At the r²SCAN level, ScBO3 (space group Cmcm) shows a magnetic moment of 0.00 μ_B/atom.
According to r²SCAN, monoclinic GdCr2SbO6 (space group Pc) has a crystal density of 6.98 g/cm^3, an E_hull (compound itself excluded from the hull) of 104 meV per atom and an E_coh of 5.51 eV/atom.
At the r²SCAN level, Ru4AlGe3 (space group P4/mmm) shows a magnetic moment of 0.00 μ_B/atom.
According to r2SCAN+rVV10, cubic OsRh3In4 (space group Im-3m) has a rigidity modulus of 86 GPa and an E of 224 GPa.
According to derived from AMSET without the carriers' screening of phonons (r2SCAN's bands fitted to HSE06's, with spin-orbit coupling), and from the phonons' Boltzmann equation (r2SCAN+U+rVV10), monoclinic Hg2WO4 (mercurous tungstate) (space group C2/c) (temperature: 300) has a ZT_max (p-type, T = 600 K, κph scaled from 300 K) of 0.16.
According to DD-r2SCANH with spin-orbit coupling, rhombohedral Cs4Sr4(AsO3)3(BO3) (space group R3) has a minimum direct energy gap less the fundamental gap with the dielectric-dependent hybrid DD-r²SCANH of 0.08 eV.
At the TASK level, hexagonal LiBaP (space group P6_3/mmc) shows a calculated min. direct gap minus Eg (TASK mGGA) of 0.05 eV.
At the r2SCAN+rVV10 level, Tl2GeTe5 (space group I4/mcm) shows a volume per atom of 32.6 Å^3/atom.
According to r2SCAN+rVV10, the (111) surface of (BF3)(PF3) (space group P212121) has a specific surface energy of 0.10 J/m2.
According to r2SCAN+rVV10, hexagonal In4SeS3 (space group P6_3/mmc) has a magnetic moment of 0.00 μ_B/atom.
According to r2SCAN+rVV10, monoclinic Y2WO6 (yttrium oxytungstate) (space group P2/c) has a formation enthalpy of -3.38 eV/atom. As measured, Y2WO6 (P2/c) has a formation enthalpy of -2929 kJ/mol, or -3.373 eV/atom.
According to HSE, In2TeO6 (space group P312) has a formation enthalpy of -1.31 eV/atom.